Simulation summary

According to r²SCAN+rVV10, SiMe2(NMe2)2 adsorbed on bare bixbyite Y2O3(111) (coverage 0.52 per nm², intact) has a shortest C-Y bond length between adsorbate and surface of 3.05 Å, a shortest N-Y bond length between adsorbate and surface of 2.68 Å, a largest change in silicon-nitrogen bond length on adsorption of 0.072 Å, a largest change in carbon-nitrogen bond length on adsorption of 0.030 Å and a largest change in silicon-carbon bond length on adsorption of -0.018 Å.